In8BiAs7 (F-43m) / PBEsol / modulus of rigidity 24 GPa / elastic modulus (E) 63 GPa
Ti$_{16}$PtSi$_{31}$ (C2) / r2SCAN / modulus of rigidity 109 GPa / elastic modulus (E) 263 GPa
CuGeO3 (P21/c) / r2SCAN / modulus of rigidity 74 GPa / elastic modulus (E) 195 GPa
Sr$_8$Ca$_{18}$HgO$_{27}$ (R-3m) / r2SCAN / modulus of rigidity 68 GPa / elastic modulus (E) 170 GPa